Formula & Symmetry & Method & Formation energy [eV/atom] \\
\hline
SrZn3S4 & P4/mmm, #123 & PBEsol & -0.80 \\
MgCu4Tl & F-43m, #216 & WC & -0.02 \\
Zr3Ru6Sn2Ge & Immm, #71 & LDA & -0.59 \\
CoSn2 & I4/mcm, #140 & LDA & -0.17 \\